{"formula": "Au₅AgPd₂Ca₂", "sg": "P4/mbm", "xc": "DFT (r2SCAN)", "total DOS at the Fermi energy calculated with SOC [per eV per atom]": 0.26}
{"formula": "PdGeBi", "sg": "C2/m", "xc": "DFT (r2SCAN)", "bare plasma frequency ωpl [eV]": 4.80, "Fermi-surface rms average of vF [×10⁵ m/s]": 7.62, "λ × ρ0 [×10⁻¹⁶ Ω m²]": 17.1, "lowest Drude plasma frequency [eV]": 4.31, "largest principal plasma frequency [eV]": 5.47, "figure of merit ρλ along the optimal transport axis [×10⁻¹⁶ Ω m²]": 13.5}